hexagonal BaYb2F6 (P-62m, #189)
functional: PBE0
net magnetic moment: 0.00 μB per atom